crystal	symmetry	system	method	remark	result
NbTi2AlB	P4/mmm	on the lattice of HfTi2AlB	HSE06	without LO-TO splitting	highest zone-center phonon frequency 716 cm⁻¹
WAg2Cu	I4/mmm	-	PBEsol	-	resistivity times mean free path, ρλ (mean over directions) 12.79 10⁻¹⁶ Ω m²; resistivity times mean free path, ρλ (in the basal plane) 12.32 10⁻¹⁶ Ω m²; resistivity times mean free path, ρλ (along c) 13.86 10⁻¹⁶ Ω m²; Poisson's ratio (Hill average) 0.368
LuAlWO6	P312	-	HSE06+BSE	doubtful	binding energy of the lowest direct exciton 0.783 eV; energy of the lowest bright exciton 3.798 eV; refractive index at 589 nm with excitons 2.249
In7P2Sb5	R3m	-	PBEsol	-	volume 31.9 Å³ per atom
BaSrMgB2S6	Cm	-	r2SCAN+D3(BJ)	doubtful: it includes the strain energy of another functional's geometry	energy of mixing from Ba2MgB2S6 and Sr2MgB2S6 in the C2/m structure 2.840 meV/atom
LiLa2AuO2Te2	P-4m2	+0.75% biaxial strain in the (001) plane	HSE06	-	calculated band gap 2.11 eV
Rb2Na2HfTe4	C222	-	PET-OMat-S (machine-learned potential)	without LO-TO splitting	highest zone-center phonon frequency 209 cm⁻¹
Pb4CdTe5	R-3m	-	PBEsol	without LO-TO splitting	highest zone-center phonon frequency 119 cm⁻¹
Cu2CdO4	I4_1/amd	-	PBEsol	doubtful	hole mass (harmonic mean over directions) 1.779 m_e
Sn3Te5Se	R3	-	rVV10	-	bulk modulus 43 GPa
ordered Mg0.5Hg0.5GeAs2	I-4	-1.2% uniaxial strain along [001]	r2SCAN	-	volume 24.9 Å³ per atom
Hf2N2Se	P6_3/mmc	+1.5% biaxial strain in the (0001) plane	PBEsol	without LO-TO splitting	highest zone-center phonon frequency 636 cm⁻¹
CaScTaAu2	I-4m2	-	PBEsol	-	calculated band gap 0.00 eV
Ga5AlP6	P3m1	-	SG4	doubtful: it includes the strain energy of another functional's geometry	formation energy -0.39 eV per atom
VTi2SiC4	P3m1	-0.5% uniaxial strain along [11-20]	PET-OMat-S (machine-learned potential)	-	lowest optical phonon at the zone centre (negative if imaginary) 95.49 cm⁻¹
MgIn2GeN4	I-42m	-	PBEsol	without LO-TO splitting	highest zone-center phonon frequency 677 cm⁻¹
ordered In0.5Al0.25Ga0.25Se	P1	-	r2SCAN0	-	volume 28.1 Å³ per atom
GeSb2S2Te2	R3m	+3.6% shear strain between [11-20] and [0001]	rVV10	-	lowest optical phonon at the zone centre (negative if imaginary) 22.11 cm⁻¹
LiRuBr4	I-4	-	SevenNet-0 (machine-learned potential)	-	elastic constant C44 7.29 GPa; Poisson's ratio (Hill average) 0.303; longitudinal speed of sound in a polycrystal 2.089 km/s; transverse speed of sound in a polycrystal 1.111 km/s; elastic Debye temperature 117.9 K
Al3PAs2	P3m1	at 1.5 GPa	r2SCAN	-	change in volume -1.766 %
Ta4WRu3	P4/mmm	-	HSE06	doubtful: it includes the strain energy of another functional's geometry	formation energy -0.43 eV per atom
Sr4Au4BiSb3	P-43m	-	LDA	-	formation energy -0.79 eV per atom
Ti2NbSn	Fm-3m	-	PET-OMat-S (machine-learned potential)	-	bulk modulus 131 GPa
Ti2C	Pbcn	-	HSE06	-	density of states within about 0.4 eV of the Fermi level 0.479 states/eV per atom